With PBEsol+DMFT, we obtain for Mg2TiIn3S8 (No. 166) a maximum long-time d-shell magnetic moment in the paramagnetic phase of 0.952 μB and a largest unscreened (instantaneous) d-shell local moment of 1.516 μB.
With PBEsol, we obtain for the (110) surface plane of MgPtPdGe (No. 216) (film thickness 6.6 Å) a computed E_g of 0.00 eV.
With PBEsol, we obtain for Zn3HgS3Te (Amm2) (remark: doubtful: the gap is so narrow that the bands may be inverted) a directional harmonic mean hole mass ⟨1/m_h*⟩⁻¹ of 0.183 m_0.
With r²SCAN, we obtain for Ti6NbBi (No. 38) a lattice constant a of 4.537 Å, a unit-cell edge length b of 6.730 Å and a unit-cell parameter c of 9.473 Å.